First-principles data

With MEAM (force field), we obtain for rhombohedral Fe₂CoNi₄ [R3m] a mean atomic volume of 11.2 Å3/atom. Calculations on Ba2Sr2PbGeS8 [Pm] with PBEsol yield a mean atomic volume of 26.9 Å3/atom. Calculations on hexagonal MoCr₂ [P6₃/mmc] with PBEsol yield a mean atomic volume of 12.7 Å3/atom. With PBEsol, we obtain for rhombohedral Hf₂ZnC [R3̄m] a mean atomic volume of 15.7 Å3/atom. Calculations on Nb2V2S5Te3 [Pm] with r2SCAN+D3(BJ) yield a mean atomic volume of 22.1 Å3/atom. With HSE06, we obtain for Na4SeS3 [P3m1] a mean atomic volume of 23.0 Å3/atom. Calculations on tetragonal MgGeN₂ [I4̄2d] with PBEsol yield a mean atomic volume of 11.8 Å3/atom. With r2SCAN, we obtain for MgLaSi2 [I41/amd] a mean atomic volume of 21.7 Å3/atom. With PET-OMAD-S (machine-learned potential), we obtain for PdAg5 [Cmmm] a mean atomic volume of 16.2 Å3/atom. With r2SCAN+D3(BJ)+SOC, we obtain for rhombohedral Ta₂NbAg₆ [R3̄m] a mean atomic volume of 16.7 Å3/atom. Calculations on monoclinic WPt₂ [C2/m] with PET-OMAD-S (machine-learned potential) yield a mean atomic volume of 15.0 Å3/atom. With PBEsol, we obtain for monoclinic Ba₂CaRuSe₆ [C2/m] a mean atomic volume of 26.8 Å3/atom.